{"formula": "Mn₂GeO₆", "sg": "P2₁", "xc": "r2SCAN", "maximum altermagnetic spin splitting [eV]": 0.28, "average altermagnetic (AM) splitting of opposite-spin bands [eV]": 0.052, "energy gain of the most stable altermagnetic configuration over the lowest non-altermagnetic one [meV per magnetic atom]": 5.7}